DFT results

- first transition state of In-As bond breaking in the aqueous etching of InAs by HF (modeled with the In(OH)<sub>2</sub>(H<sub>2</sub>O)-AsH<sub>2</sub> cluster), 2 further explicit waters, etchant at 1 mol/L, a path on which the metal first binds the new group; at this point: In-F forms: ωB97M-V/SMD//B3LYP-D4 Wiberg bond index of the In–As bond to the leaving group 0.99, IAO partial charge of the central In 1.32 e, partial charge on the leaving arsenic from intrinsic atomic orbital analysis -0.11 e, Wiberg bond index of the forming In–F bond 0.14